{"formula": "Gd2Cr2C3", "sg": "C2/m, No. 12", "xc": "DFT-r2SCAN", "formation energy from the elements [eV per atom]": -0.28}
{"formula": "Ba2Mn2CuGaP4", "sg": "P-4m2, No. 115", "xc": "DFT-r2SCAN", "formation energy from the elements [eV per atom]": -0.88}
{"formula": "LuZrNi2", "sg": "Amm2, No. 38", "xc": "DFT-r2SCAN", "formation energy from the elements [eV per atom]": -0.43}
{"formula": "CrF2", "sg": "C2/m", "xc": "DFT-PBE", "formation energy from the elements [eV per atom]": -2.15, "lab value": "CrF2 (P21/c): formation enthalpy -757 kJ/mol (298 K)"}
{"formula": "CsCl-type yttrium antimonide", "xc": "r²SCAN+rVV10", "formation energy from the elements [eV per atom]": -0.97, "lab value": "YSb (NaCl type, Fm-3m): formation enthalpy -53 kcal/mol"}
{"formula": "SrCu2In3", "sg": "P6/mmm, No. 191", "xc": "DFT-r2SCAN", "formation energy from the elements [eV per atom]": -0.26}
{"formula": "NaCuFe2S4", "sg": "P21", "xc": "DFT-r2SCAN", "formation energy from the elements [eV per atom]": -0.70}
{"formula": "zirconium oxysulfide", "sg": "P3m1, No. 156", "xc": "HSE06+D3", "formation energy from the elements [eV per atom]": -2.52}
{"formula": "LaAgAs2", "sg": "P4/nmm, No. 129", "xc": "DFT-PBEsol", "formation energy from the elements [eV per atom]": -0.84}
{"formula": "Li5NiSb2", "sg": "Pmmn, No. 59", "xc": "DFT-r2SCAN", "formation energy from the elements [eV per atom]": -0.54}
{"formula": "CsInBr3", "sg": "Fm-3m, No. 225", "xc": "DFT-r2SCAN", "formation energy from the elements [eV per atom]": -1.43}
{"formula": "BaLu2SnO6", "sg": "R3, No. 146", "xc": "DFT-HSE06", "formation energy from the elements [eV per atom]": -2.90}